DFT results

chromium dinitride (space group P6̄m2) by HSE06 hybrid DFT -> theoretical bandgap energy 0.76 eV